Calculated properties

Formula; System; Functional; Remark; O 1s binding energy (referenced to the vacuum level of the adsorbate-free surface, calibrated to one measured line) [eV]; O 1s binding energy shift relative to the substrate peak [eV]
amorphous SiO2 with 4.1 OH per nm²; "O atom (in a molecule with no bond to the surface; bonded to C; accepting 2 H bonds from O) of intact adsorbed acetone, coverage 0.69 per nm²"; PBEsol ΔSCF on r2SCAN+rVV10 geometries; "its lab check passed, but had no case like this; one small patch, and a learned potential made the glass; the surface is metastable, as it has a lower form; at best metastable, as a reacted form is lower"; 538.60; 0.44